DFT results

[transition-state theory on r2SCAN+rVV10] amorphous Al2O3 with 7.2 OH per nm², carrying the product of MoCl5 → MoCl4* + Cl* (with one of the surface's O pulled off it and onto the Mo in the product's settled form, so that the unit has no bond to the surface), reaction MoOCl4* + H2 → MoHCl4(OH)*, cell footprint 1.11 nm², gas pressure set to 10 Pa (remark: not checked against measurements; one patch of a glass that a learned potential made; the precursor's own reaction is doubtful; the slab has a lower form; with estimated vibrations): log10 of the attempt frequency for reaction from the adsorbed state in s⁻¹ at 250 °C = 9.6, log k (base 10, k in s⁻¹) for the surface reaction from the adsorbed state at 250 °C = -8.0
[r2SCAN] Sb-substituted 3C-SiC (F-43m) at a doping level of 3.0×10²¹ atoms/cm³ (6.25% of Si lattice positions), periodically doped with neutral impurities, r2SCAN cell parameters from before doping, excluding SOC (remark: the same calculation in HSE06 missed its lab check): calculated doping-induced change in the separation of the host-like conduction and valence band edges = -0.032 eV
[r2SCAN+rVV10] hydroxylated wurtzite ZnO(0001), with 5.6 bridging OH per nm², C atom (bonded to 2 H, O and C) of intact adsorbed EtOH, coverage 0.92 per nm² (remark: the slab has an unscreened polarization field; at best metastable, as a reacted form is lower; a bond of the surface opens): internuclear distance of the carbon-hydrogen bond = 1.10 Å, internuclear distance of the carbon-oxygen bond = 1.43 Å, bond distance R(C–C) = 1.51 Å, perpendicular height above the outermost heavy atom of the adsorbate-free substrate = 1.5 Å
[harmonic transition-state theory on rev-vdW-DF2] CH3N(CH2)CH2CHN(C)CH3* → CH3N(C)CHCH2N(CH2)CH2* + H* on Al/Co-terminated CoAl(110) (remark: this method missed its lab check on barriers): log10 of the forward rate coefficient in s⁻¹ at 200 °C = 7.5, log10 of the forward rate coefficient in s⁻¹ at 300 °C = 8.5, log10 of the forward rate coefficient in s⁻¹ at 400 °C = 9.2, common logarithm of the rate constant of the back reaction in s⁻¹ per site, at 300 °C and unit coverages = 5.2
[PBEsol] Al-doped t-HfO2 (P42/nmc, 6.25% cation substitution, 1.56% of O sites vacant for charge compensation, dopants filling successive cation planes normal to the polar-phase c axis), variable-cell relaxation to zero stress, Hf30Al2O63 supercell (remark: not checked against measurements; the tetragonal cell is distorted, and is tetragonal only on average): calculated VBM–CBM gap (counting any defect levels) = 4.2 eV
[ωB97X-D3(BJ)] reactant complex of the gas-phase reaction Ru(C2H5)Cp(CO) + HOSiH2OSiH2OH → RuH(OSiH2OSiH2OH)(C2H5)Cp(CO), singlet; second reactant: a molecular model of a pair of neighbouring silanols; surface modeled: silica: H–O distance (bond broken in the reaction) = 0.98 Å, MBO of the H–O bond that breaks in the reaction = 0.87, r(Ru–H) for the bond made in the reaction = 2.55 Å, Mayer bond index of the Ru-H bond that the reaction creates = 0.04, r(Ru–O) for the bond made in the reaction = 3.50 Å, Mayer bond index of the Ru-O bond that the reaction creates = 0.00
[binary-encounter-Bethe (BEB) theory on Hartree-Fock orbitals with an ωB97M-V threshold] gaseous AlMe(OEt), name: ethoxo(methyl)aluminium (remark: not checked against measurements): peak total electron-impact ionisation cross-section = 13.0 Å², E(σ_max) for electron-impact ionization = 72 eV
[optB88-vdW//rev-vdW-DF2] atomic H adsorbed on Mo(110) precovered with 11.6 C per nm², 1.12 nm² cell (remark: the same calculation in rev-vdW-DF2 missed its lab check on clean surfaces; the surface itself rearranges; the layer has a lower arrangement that the search missed; the search may have missed a lower arrangement of the layer; may include a further rebuilding of the surface): E_form (ref. H2(g)) = -0.59 eV, adsorption energy difference from the bare surface (positive if weaker) = 0.09 eV
[LDA] wurtzite AlN with 8.33% Ca and 8.33% Zr on the cation sublattice, fully relaxed, single Al40Ca4Zr4N48 SQS, single domain (remark: not checked against measurements): e33 = 1.93 C/m2, e31 = -0.72 C/m2, e15 = -0.40 C/m2, effective thin-film piezoelectric coefficient e31,f = -1.59 C/m2
[r2SCAN] AlN in the flat-layer P6_3/mmc-type hexagonal structure (planarity imposed), 8.33% of cation sites occupied by Gd, epitaxially strained to the (0001) plane of the wurtzite phase at 0% biaxial strain, single Al44Gd4N48 SQS (remark: not checked against measurements): lattice parameter a = 3.173 Å, unit-cell parameter c = 4.585 Å
[scalar-relativistic ωB97M-V] isolated neutral Sb–Au diatomic system, vs. Ecm, classical scattering on the repulsive part of V(r), lowest state found (remark: not checked against measurements): diffusion cross-section Q⁽¹⁾ at E = 100 eV = 5.78 Å², diffusion cross-section Q⁽¹⁾ at E = 300 eV = 3.85 Å², diffusion cross-section Q⁽¹⁾ at E = 1000 eV = 2.22 Å², diffusion cross-section Q⁽¹⁾ at E = 3000 eV = 1.25 Å²
[r2SCAN] amorphous InGaZnO4 of low density (5.24 g/cm³), hydroxyl's H at interstitial H (charge -1; with two electrons trapped on metals) (remark: such values missed their lab check, which had only other elements; a learned potential made the glass; some sites may ionize in a larger cell; some sites aren't minima in HSE06; most sites include a lasting rearrangement of the glass; most sites are probably less stable than at charge +1): mean magnitude of the ²H quadrupolar coupling constant C_Q over 32 sites = 0.263 MHz, ²H nuclear quadrupole coupling constant C_Q (absolute value, minimum over 32 sites) = 0.168 MHz, maximum magnitude of the ²H quadrupolar coupling constant C_Q over 32 sites = 0.317 MHz, 1σ dispersion in the magnitude of C_Q (e²qQ/h) for ²H over 32 sites = 0.041 MHz, mean magnitude of the ²H quadrupolar coupling constant C_Q over the 3 sites whose O is bonded to 1 Ga and 1 Zn = 0.269 MHz, mean magnitude of the ²H quadrupolar coupling constant C_Q over the 6 sites whose O is bonded to 2 In and 1 Zn = 0.289 MHz
[r2SCAN] amorphous In-Ga-Zn-O (In:Ga:Zn = 3:2:1), O atom (neighbours Ga at 1.82 Å (which has 4 O), In at 2.08 Å (6 O), In at 2.14 Å (6 O)), no defects, quench #1 (remark: not checked against measurements; a learned potential made the glass): initial-state O 1s core-level binding energy shift relative to the O average in the defect-free film = -0.28 eV
[r2SCAN] amorphous oxide of In and Ga in the atomic ratio 2:1, In atom (bonded to 5 O; to 6 O without the defect; 2.71 Å from the defect) at an O vacancy (charge 0; the missing O was bonded to 3 In and 1 Ga; nearest metals In at 1.7 Å, In at 2.0 Å, Ga at 2.2 Å, In at 2.7 Å and Ga at 3.3 Å) (remark: such values missed their lab check, which had only other elements; a learned potential made the glass; includes a lasting rearrangement of the glass): ¹¹⁵In quadrupolar coupling constant C_Q = 250 MHz, asymmetry ηQ of the quadrupole coupling tensor = 0.88
[r2SCAN+rVV10] one Au atom on substrate-free graphene with a complex of one C vacancy and 3 N substitutionals on its rim sites, at its landing site (remark: this method missed its lab check): magnitude of z relative to the sheet midplane = 1.83 Å
[r2SCAN] amorphous oxide of In and Zn in the atomic ratio 1:5, 13 O atoms (those within 4 Å of the defect) at an O vacancy (charge 0; the missing O was bonded to 3 In; nearest metals In at 1.8 Å, In at 1.9 Å, In at 2.3 Å, Zn at 3.1 Å and Zn at 3.2 Å) (remark: not checked against measurements; a learned potential made the glass): average initial-state O 1s core-level binding energy shift relative to the same atoms in the defect-free structure = 0.02 eV
[scalar-relativistic r2SCAN] isolated neutral F–Lu diatomic system, μ < 0 if Lu is δ−, lowest-energy electronic solution found: dipole moment at a separation of 0.5 Å = 1.22 D, dipole moment at a separation of 0.6 Å = 1.13 D, dipole moment at a separation of 0.7 Å = 0.79 D, dipole moment at a separation of 0.8 Å = -4.53 D, dipole moment at a separation of 0.9 Å = -3.86 D, dipole moment at a separation of 1 Å = -4.55 D
[HSE06] zincblende zinc monosulfide (F-43m), H_i-H_i pair, lowest formation energy configuration for each q (remark: not checked against measurements): hydrostatic strain-induced shift in formation energy for charge state q = 0 at ΔV/V = -1.5% = 48 meV, hydrostatic strain-induced shift in formation energy for charge state q = 0 at ΔV/V = +1.5% = -46 meV, change in defect formation energy at -2% biaxial strain in the (001) plane, most favorable orientation, charge state 0 = 53 meV, change in defect formation energy at +2% biaxial strain in the (001) plane, most favorable orientation, charge state 0 = -58 meV, E_form(ε = -1%) − E_form(ε = 0), uniaxial σ ∥ [110], q = 0, lowest-energy orientation = 11 meV, E_form(ε = +1%) − E_form(ε = 0), uniaxial σ ∥ [110], q = 0, lowest-energy orientation = -17 meV
[optB88-vdW//r2SCAN+rVV10] clean Cu(111), reaction Hf(NEtMe)4 → C12H31HfN4* + H* (by C-H scission; Hf(NEtMe)4 = tetrakis(ethylmethylamido)hafnium) at a full inhibitor layer of butanethiol (bound by BuSH → C4H9S* + ½ H2; 6.1 per nm²), cell footprint 1.48 nm² (remark: not checked against measurements; a surface atom is drawn up, over an unknown barrier; from a constrained structure, not a true saddle): ΔE‡ relative to the separated reactants = 2.28 eV, ΔE‡ (from the adsorbed state) = 3.12 eV, shift of the transition-state energy by the inhibitor, inhibited less uninhibited surface, each at its best site = 3.21 eV
[optB88-vdW//rev-vdW-DF2] reaction TiCl4(g) + 7/2 [AlI3]2(g) + 13/2 H2(g) → Al3Ti(s) + 4 AlClI2(g) + 13 HI(g) (remark: this method missed its lab check, putting depositions too far uphill): ΔE_elec of reaction = 15.54 eV, reaction free energy ΔG(T = 200 °C, pi = 1 bar for each gas) = 10.45 eV, reaction free energy ΔG(T = 300 °C, pi = 1 bar for each gas) = 9.51 eV, reaction free energy ΔG(T = 400 °C, pi = 1 bar for each gas) = 8.58 eV
[HSE06] SiO2/Si0.75Ge0.25(001) stack with the Si0.75Ge0.25 coherently strained to silicon, Si atom (bonded to 1 O at 1.62 Å, 1 F at 2.02 Å, 1 Si at 2.27 Å and 1 Ge at 2.37 Å; bonded to the added F; 0.4 Å into the amorphous SiO2 from the interface) at an O vacancy with added F (charge +1; 1.8 Å into the amorphous SiO2 from the interface) in a stack (remark: one small model of the interface; the alloy is an ordered stand-in): IAO atomic charge of silicon in the electronic ground state = 0.92 e
[r2SCAN+rVV10//rev-vdW-DF2] solid Cu(S2CNMe2)2, molecular solid crystallizing in C2/c, primitive cell containing 4 formula units (remark: the same calculation in rev-vdW-DF2 missed its lab check on differences between like compounds; melting and decomposition are ignored; a very soft mode may overstate the entropy and pressure): log₁₀[p_vap(25 °C)/Pa] = -9.1, log₁₀[p_vap(175 °C)/Pa] = -0.1, log₁₀[p_vap(225 °C)/Pa] = 1.7, log₁₀[p_vap(275 °C)/Pa] = 3.1, sublimation temperature at 1 Torr vapor pressure = 512 K
[transition-state theory on rev-vdW-DF2//r2SCAN+rVV10] Cu2O(100) with 5.6 bridging OH/nm² (model of native copper oxide), reaction O-H* + Ru(EtCp)(NC4H4) → O-Ru(NC4H4)* + EtCpH (Ru(EtCp)(NC4H4) = (ethylcyclopentadienyl)(pyrrolyl)ruthenium), cell footprint 1.43 nm², gas pressure set to 10 Pa (remark: this method missed its lab check on sticking probabilities; a lower path may exist; with estimated vibrations): log k (base 10, k in s⁻¹) for the surface reaction from the adsorbed state at 250 °C = -6.3
[r2SCAN] amorphous ZrO2 between Pt(111) electrodes, Pt atom (bonded to 12 Pt at 2.74 to 2.83 Å; 4.6 Å into the electrode from the electrode's outer plane) in a stack (remark: one small model of the interface): Bader charge on Pt in the ground state = 0.02 e
[HISS] Cl_O in amorphous In-Ga-Zn-O (In:Ga:Zn = 1:3:2), O site originally coordinated by Ga (1.89 Å) and three Zn (1.99, 1.99, 2.00 Å), EF at the CBM, referenced to ½Cl2 and ½O2 (remark: a learned potential made the glass; not checked against measurements; one site in one model; the ion has left its site, so it's more like an interstitial near a neutral vacancy; includes a lasting rearrangement of the glass): E_f (q = -1) = 3.43 eV
[scalar-relativistic CCSD(T)] an isolated pair of neutral O and Si atoms, lowest electronic state found, head-on collision, by centre-of-mass energy (remark: not checked against measurements): closest-approach distance at 1000 eV = 0.318 Å, closest-approach distance at 3000 eV = 0.1875 Å
[r2SCAN on r2SCAN+rVV10 geometries] free-standing HfO2 slab (parent phase: polar orthorhombic Pca21, orientation: (001), cation layers: 6), c as the polar axis, (1×2) cell, adsorbates: 2 OH⁻ (positive face) and 2 H⁺ (negative face), defects per 52 Å² cell: 2 Sm_Hf and 1 V_O, dopant site: outermost cation layer at the positive polar face (remark: the same calculation in r2SCAN+rVV10 missed its lab check; includes a lasting rearrangement of the host; the doped film is only metastable with the dopants in the middle): segregation energy from the film's middle (negative if favorable) = -0.465 eV per Sm
[LAK + Boltzmann transport with a constant mean free path] hexagonal GaCaGe (P63/mmc), r²SCAN geometry (remark: not checked against measurements): transverse ordinary magnetoresistance Δρ/ρ0 (three-axis mean, B × mean free path = 100 T·nm) = 1.2 %, transverse ordinary magnetoresistance Δρ/ρ0 (three-axis mean, B × mean free path = 1000 T·nm) = 50 %, orbital magnetoresistance with field parallel to current (average of three axes, B times mean free path = 100 T nm) = 0.40 %, orbital magnetoresistance with field parallel to current (average of three axes, B times mean free path = 1000 T nm) = 12 %
[ωB97M-V//ωB97X-D3(BJ)] gas-phase dissociation BMe(NEt2)⁺ → BMe + NEt2⁺ (rearranged) (remark: not checked against measurements): D(0 K) = 3.80 eV
[r2SCAN on r2SCAN+rVV10 geometries] hafnium substituting for aluminum at the 180-degree domain wall on (21-30) in wurtzite AlN, IDB*-type boundary kinked every 2½ cells, advancing by displacement of its kinks, defect in the +1 charge state, 123 Å² of wall per defect (remark: not checked against measurements; uncorrected for its images' field, which can attract the wall): Ea for the wall step through the defect, easier direction = 1.064 eV, activation energy of the single wall step that crosses the defect, taken in the harder direction = 1.071 eV, overall energy barrier for the domain wall to pass the defect, easier direction = 1.551 eV, overall migration barrier of the domain wall past the defect in the harder direction = 1.551 eV
[r2SCAN+rVV10] iPrOH adsorbed on Si0.5Ge0.5(100), with OH on each dimer's Si and H on its Ge, on alternate sides of the row, intact molecule, surface coverage 0.82 nm^-2 (remark: not checked against measurements; one random arrangement of the alloy): binding energy to the surface (negative if bound) = -0.79 eV
[r2SCAN with HSE06 band edges] 3C-gallium monophosphide, point defect Cu_i (remark: a lower state may be missing; less sure for a partly filled d or f shell; may be too deep; only probably shallow): transition level ε(+/0) measured from the VBM = 2.11 eV, transition level ε(+/0) measured down from the CBM = 0.15 eV